Calculated properties

[DFT (r2SCAN)] rhombohedral ScZrB2N [R3m]: magnetic moment = 0.00 μB/atom
[a thermal average over PBEsol's bands (fitted to HSE06's)] trigonal Zn4GeO6 [P3], carriers: electrons: electrons' conductivity mass on HSE06's bands = 0.314 mₑ